Simulation summary

Task: estimate the DFT-r2SCAN result for boron-site palladium in Al7BN8 (space group Cm, monoclinic) (atomically ordered alloy).
Answer: distance from the Pd atom to its nearest neighbour, N (charge -3) 2.29 Å and displacement of the Pd atom from the lattice site (charge -3) 0.29 Å